r2SCAN with semicore states gives a Zn atom (bonded to 5 O at 1.99 to 2.43 Å) in amorphous In-Zn-O with In:Zn = 1:2 (defect-free quenched configuration #7) (remark: such values missed their lab check; a learned potential made the glass) a ⁶⁷Zn NMR quadrupolar coupling parameter C_Q of 19.9 MHz. r2SCAN meta-GGA predicts that a Zn atom (bonded to 4 O; 3.37 Å from the defect) at an O vacancy holding one H (charge -1; as H on metal; the missing O was bonded to 2 In and 2 Zn; nearest metals Zn at 2.1 Å, In at 2.2 Å, In at 2.3 Å, Zn at 2.8 Å and Zn at 3.0 Å) in amorphous In-Zn-O with In:Zn = 1:3 (remark: such values missed their lab check; a learned potential made the glass; it may ionize in a larger cell; metals trap two of the electrons, and in HSE06 such forms are almost never as stable as charge +1) has a ⁶⁷Zn NMR quadrupolar coupling parameter C_Q of 21.7 MHz and an asymmetry parameter η of the electric field gradient tensor of 0.29. LAK on r2SCAN geometries gives a Zn atom (bonded to 4 O at 1.94 to 2.03 Å) in amorphous Ga-Zn-O with Ga:Zn = 1:5 (defect-free quenched configuration #4) (remark: such values missed their lab check; a learned potential made the glass) a ⁶⁷Zn NMR quadrupolar coupling parameter C_Q of 18.7 MHz. r2SCAN meta-GGA predicts that a Zn atom (bonded to 4 O; 3.52 Å from the defect) at interstitial H (charge +1; as a hydroxyl; nearest metals Zn at 2.4 Å, Ga at 2.5 Å, In at 2.7 Å, In at 2.7 Å and In at 3.0 Å) in amorphous In-Ga-Zn-O (In:Ga:Zn = 5:1:6) (remark: such values missed their lab check; a learned potential made the glass; includes a lasting rearrangement of the glass) has a ⁶⁷Zn NMR quadrupolar coupling parameter C_Q of 17.4 MHz and an asymmetry parameter η of the electric field gradient tensor of 0.74.